| compound | symmetry | system | theory | remark | result |
|---|---|---|---|---|---|
| Sc3InGaN5 | R3m | Cd substituting for In, 1 in 4 | DFT-r2SCAN | - | length of lattice vector a 3.177 Å; lattice constant c 38.66 Å; avg. dopant–NN distance (6 neighbors) 2.368 Å; change in average atomic volume 0.357 % |
| Ti-Ta-W-Mo compound TiTaWMo | F-43m | chromium-for-molybdenum substitution, on 1 of 8 sublattice sites | DFT-r2SCAN | - | energy of substitution 0.27 eV |
| Zr5Ge3O | P6_3/mcm | neutral zirconium vacancy defect (8-fold site), 36 atoms per supercell, pure elements as reference | DFT (LDA) | doubtful: it includes the strain energy of another functional's geometry | E_f 3.07 eV |
| Pt2S3 (platinum sulfide) | R-3m | neutral sulfur vacancy defect (site 1 of 3), S-rich environment, 30 atoms per supercell | rVV10 | - | E_f 2.05 eV |
| LaYPS | R3m | neutral native yttrium interstitial, 52 atoms per supercell, pure elements as reference | DFT-HSE06 | doubtful: it includes the strain energy of another functional's geometry | E_f 4.96 eV |
| Cr-Ni-Cu compound CrNi5Cu2 | I4/mmm | iron-for-chromium substitution, on 1 of 4 sublattice sites | DFT-PBEsol | doubtful | DOS near EF (about ±0.4 eV) 1.155 states/eV per atom; spin polarisation near the Fermi level -0.70 %; total spin moment ms of the cell 6.992 μ_B; maximum local spin moment 2.788 μ_B |
| Sr-Ag-Al compound SrAg2Al3 | P6/mmm | gold-for-silver substitution, on 1 of 12 sublattice sites | HSEsol | - | DOS near EF (about ±0.4 eV) 0.228 states/eV per atom |
| HfTi2SiC4(11-20) surface | P3m1 | thickness t = 5.0 Å | DFT-PBEsol | - | surface formation energy 2.05 J/m2 |
| CdZn2SeTe2(100) surface | I-4m2 | thickness t = 8.6 Å | DFT-r2SCAN | - | ionization energy 5.45 eV |
| InGa6P7 (indium gallium phosphide) | R3m | lead-for-gallium substitution (site 1 of 6), on 1 of 18 sublattice sites | B1WC | - | calculated max. energy gap near EF 0.672 eV; total spin moment ms of the cell 0.999 μ_B; maximum local spin moment 0.114 μ_B |
| Ba2PdGe (barium palladium germanide) | - | (11-20) slab, thickness: approx. 9 Å, indexing: ordered cell, substitution: Pt for outermost Pd | DFT-r2SCAN | - | DOS near EF (about ±0.2 eV) 0.916 states/eV per atom |
| CsAuC2 (cesium gold carbide) | P4/mmm | nitrogen-for-carbon substitution, on 1 of 32 sublattice sites | DFT-r2SCAN | - | length of lattice vector a 4.775 Å; lattice constant c 5.181 Å; average distance from the dopant site to its nearest neighbor 1.177 Å; change in average atomic volume -0.659 % |